Calculated properties

formula  space group  case  functional  remark  result
zinc-blende ZnS  -  point defect Y_Zn  r2SCAN with HSE06 band edges  this method missed its lab check  maximum stable charge state 1 e; minimum stable charge q_min 0.00 e
Pt interstitial in a-Ta50C25N25  -  relaxed from the largest voids, mean over sites  PBEsol on r2SCAN geometries  not checked against measurements; a learned potential made the glass; the glass settled further at some sites; an estimate, as the glass settled further at some sites  solution energy with bulk platinum as the reference state 0.10 eV
4H-SiC  -  point defect Pt_Si, 4H polytype, charge +2, on the Si site with 4 C at 1.89 to 1.90 Å, atom: Si with 4 C at 1.87 to 1.91 Å, 3.1 Å from the defect  r²SCAN  -  ground-state partial charge on silicon from Bader analysis 2.71 e; shift in the QTAIM atomic charge of Si from its value in the defect-free crystal -0.02 e
clean m-HfO2(001)  -  O atom (bonded to C and Si, and to Hf of the surface) of intact adsorbed Si(OEt)4, coverage 0.95 per nm²  r2SCAN ΔSCF on r2SCAN+rVV10 geometries  its lab check passed, but had no case like this; the surface is metastable, as it has a lower form; partly dissociated, with a bond stretched by over 18%; at best metastable, as a reacted form is lower  O 1s core-level binding energy (CLBE, from the surface's pre-adsorption vacuum level, aligned to one measured peak) 538.00 eV; O 1s binding energy shift relative to the substrate peak 1.95 eV; O 1s XPS shift due to initial-state effects, measured from the substrate's own peak 1.14 eV; core-hole screening contribution to the O 1s BE shift relative to the substrate signal 0.81 eV
gaseous GeCl3(OSiMe3)  -  name: trichloro(trimethylsiloxy)germane  G0W0@ωB97X-D3(BJ)//ωB97X-D3(BJ)  -  binding energy of occupied level 7, counted from the highest, with levels of like energy grouped 14.6 eV; binding energy of occupied level 8, counted from the highest, with levels of like energy grouped 15.0 eV; binding energy of occupied level 9, counted from the highest, with levels of like energy grouped 15.0 eV; binding energy of occupied level 10, counted from the highest, with levels of like energy grouped 16.6 eV; binding energy of occupied level 11, counted from the highest, with levels of like energy grouped 18.8 eV
CH2CHCC(a) → CHCHCC(a) + H(a) on the Al-terminated (10-11) face of Ni2Al3  -  -  harmonic transition-state theory on rev-vdW-DF2  this method missed its lab check on barriers  log10 k_f(200 °C) in s⁻¹ 0.5; log10 k_f(300 °C) in s⁻¹ 2.7; log10 k_f(400 °C) in s⁻¹ 4.3; log10 of the reverse rate coefficient in s⁻¹ per surface site at 300 °C, for unit coverages of the reacting species 3.4
AlSb  F-43m  Ge substituting for Al at the Sb core of a 30° Shockley partial, Burgers vector 1/6⟨112⟩, line along ⟨110⟩, glide plane (111), core structure: glide set, with its core atoms paired along the line, one defect per 17.5 Å of line  HSE06 on r2SCAN geometries  not checked against measurements  equilibrium charge state q at the dislocation core for E_F = E_VBM + E_g/2 -1 e; lowest-formation-energy charge state in the bulk crystal, E_F at midgap 1 e; ε(+1/0) − E_VBM in the bulk 1.18 eV; ε(0/-1) − E_VBM in the bulk 1.50 eV
amorphous-phase ZnSnO3  -  reaction Sn-O + H2O → Sn-OH + H-O of one molecule with one Sn-O bond, at one 2.29 Å bond picked for a low product, with the attacked Sn bonded to 6 O, and the leaving O to 2 Zn and 2 Sn at angles of 97°, 102° and 133° to the bond  r2SCAN+rVV10  a learned potential made the glass  calculated zone-center band gap of the bare supercell before adding the molecule 1.24 eV; calculated E_g (supercell, Γ, pre-reaction complex) 1.20 eV
In2O3(111) (bixbyite, clean surface)  -  surface O atom (bonded to 2 In, and to Si of the adsorbate; 0.2 Å above the adsorbate-free surface's top heavy atom) beside reacted SiCl4 (split into Cl3Si (on O) and Cl (on In)), coverage 0.56 per nm²  PBEsol ΔSCF on r2SCAN+rVV10 geometries  its lab check passed, but had no case like this; other products may be lower  O 1s core-level binding energy (CLBE, from the surface's pre-adsorption vacuum level, aligned to one measured peak) 536.84 eV; O 1s binding energy shift relative to the substrate peak 1.73 eV
the reactant complex of the gas-phase protolysis AlH(CH3)Cl + HCl → AlHCl2 + CH4  -  singlet  ωB97X-D3(BJ)  -  r_Al–C (bond cleaved in the reaction) 1.94 Å; Mayer bond order (MBO) of the Al–C bond cleaved during the reaction 1.09; r_H–Cl (bond cleaved in the reaction) 1.29 Å; Mayer bond order (MBO) of the H–Cl bond cleaved during the reaction 0.93; d(Al–Cl) for the bond formed by the reaction 2.62 Å; MBO of the Al–Cl bond that forms in the reaction 0.31
C dangling bond (backed by three Si, a C adatom on the hollow site) with added H near the interface of SiO2 on the polar faces of 4H-SiC (model 3)  -  0.4 Å into the amorphous SiO2 from interface 1, the Si face, (0001), of 4H-SiC against SiO2  TASK  one site in one model; one charge is only metastable; a lower structure may be missing; the same calculation in HSE06 missed its lab check  thermodynamic transition level ε(0/-1) relative to the 4H-SiC valence band maximum 3.24 eV
CO* → C* + O* on F-precovered Mo(110) (10.7 F atoms/nm²)  -  1.12 nm² cell  optB88-vdW//rev-vdW-DF2  the same calculation in rev-vdW-DF2 missed its lab check on clean surfaces' barriers; the layer has a lower arrangement that the search missed  E_a of the reverse step, with the products adsorbed apart as the reference 2.93 eV; transition-state energy relative to that on the clean surface, both referenced to the gas phase 0.84 eV
wurtzite-type Al0.67Sc0.33N(0001) capacitor with Ti-terminated TiN(111) electrodes at zero bias  -  8 cation planes thick, ordered alloy with zigzag chains of the rarer cation, rock-salt TiN strained to fit the film, abrupt single-domain model, with Sc in place of all the outermost cations at its top interface  PBEsol on r2SCAN+rVV10 geometries  not checked against measurements; the electrode is strained by up to 5.6%; carriers spilled into the film in r2SCAN+rVV10, so barriers and fields reflect a pinned band edge, not the interface; such voltages were far off in lab checks, mostly with the wrong sign  internal bias voltage at zero displacement field (top minus bottom electron barrier height) -0.63 V
W  Im-3m  ordered alloy with Hf on 1 of 16 W sites, neutral W15Hf cell of symmetry Pm-3m  GGA-PBEsol  -  average lattice parameter a referred to the host unit cell 3.167 Å
hydroxylated anatase TiO2(001) at a terminal OH coverage of 4.7 nm⁻²  -  surface Ti atom (bonded to 5 O, and to O of the adsorbate; 1.5 Å below the adsorbate-free surface's top heavy atom) beside the adsorbed product of the step O-TiCl3* + H2O → O-TiCl2(OH)* + HCl (earlier: TiCl4 binds at O-H and loses Cl as HCl), coverage 0.78 per nm²  r2SCAN ΔSCF on r2SCAN+rVV10 geometries  its lab check passed, but had no case like this; the real surface's full reconstruction is left out; the product may have lower forms; less sure for a transition metal in a compound  Ti 2p3/2 binding energy shift relative to the substrate peak 0.12 eV; core-hole screening contribution to the Ti 2p3/2 BE shift relative to the substrate signal 0.13 eV
Ge(111):H (1 H per top Ge)  -  etch step (*Ge)2GeBr2 + HBr(g) → (*Ge)GeBr3 + *GeH (HBr breaking the Ge-Ge back bond; once the site has reacted with 1 HBr), 1.25 nm² cell  RPBE//r2SCAN+rVV10  not checked against measurements  reactant adsorption energy (negative if bound) 0.02 eV; ΔE (separated reactants → product) 0.20 eV
β-Si3N4(0001) with surface densities of 6.0 nm⁻² for NH2 and 6.0 nm⁻² for NH  -  band of the antisymmetric N-H stretch of weakly hydrogen-bonded NH2 bonded to Si (4 modes per cell) at the reacting site before the step Ru(chd)(CO)3 → Ru(chd)(CO)2* + CO (chd = 1,3-cyclohexadiene), 1.5 nm² cell  GGA-PBEsol  such values missed their lab check in r2SCAN+rVV10  intensity-weighted average harmonic wavenumber 3509 cm⁻¹
bare diamond(100) with symmetric dimers (2×1)  -  etch step NF3(g) → F (on 1 C) + NF2 (near the surface, with no covalent bond to it) (NF3 breaking its N-F bond), 1.01 nm² cell  r2SCAN+rVV10  its k-points omit Γ, so the gap may be too wide; r2SCAN+rVV10's magnetism here may be an artefact  calculated electronic gap of the starting thin slab model, counting surface states 1.83 eV; calculated thin-slab energy gap at the reaction saddle point, taking surface states into account 1.57 eV
initially bare amorphous-phase Al2O3 with 0.9 × 10¹⁴ S atoms/cm² incorporated in place of O  -  1.11 nm² cell  r2SCAN+rVV10  one patch of a glass that a learned potential made  highest occupied state of the slab's upper half relative to the vacuum level -6.43 eV; E_LUMO − E_vac for the upper half of the slab -3.10 eV
the reaction Hf(N(CH3)2)3(NH3)* → Hf(HN(CH3)2)(N(CH3)2)2(NH2)* on Hf/N-terminated HfN(100)  -  -  RPBE//rev-vdW-DF2  -  activation energy (E_a) relative to the adsorbed reactant state 0.53 eV
hydroxylated β-Ga2O3(010), with 5.8 terminal OH and 5.8 bridging OH per nm²  -  reaction O-H* + ZrCp(NMe2)3 → O-Zr(C5H5)(NMe2)2* + HNMe2 (first ligand exchange), 1.37 nm² cell  HSE06-D3(BJ)//r2SCAN+rVV10  not checked against measurements  adsorption energy before reaction (negative if bound) -1.28 eV; E_rxn (separated products vs. separated reactants) -1.56 eV; E_rxn at the most stable site found (separated products vs. separated reactants) -1.98 eV; reaction energy from separated reactants to adsorbed products, before desorption -1.66 eV; desorption energy E_des (gaseous product) 0.10 eV
rutile GeO2  P4_2/mnm  point defect Rh_Ge, charge 0, spin 1/2, about D2h symmetry, nucleus: Rh with 6 O at 1.93 to 1.95 Å, part of the defect and with the most spin  HSE  transition-metal guests' couplings missed their lab check; the orbital term is left out, and may be large  Fermi contact hyperfine coupling of ¹⁰³Rh 40.8 MHz; anisotropic ¹⁰³Rh hyperfine constant b (A∥ = a + 2b) 23.5 MHz
second transition state in the aqueous cleavage of the Si-H bond of Si(OH)3-H by NH2O⁻  -  3 further explicit waters, etchant at 1 mol/L, associative path; at this point: Si-H breaks  ωB97M-V/SMD//B3LYP-D4  -  Si–H(leaving group) Wiberg bond index 0.22; partial charge on the central Si from IAO population analysis 1.82 e; net atomic charge of the leaving H from IAO population analysis -0.47 e
gaseous Zn(SiMe3)  -  name: (trimethylsilyl)zinc  G0W0@ωB97X-D3(BJ)//ωB97X-D3(BJ)  not checked against measurements  binding energy of occupied level 13, counted from the highest, with levels of like energy grouped 22.9 eV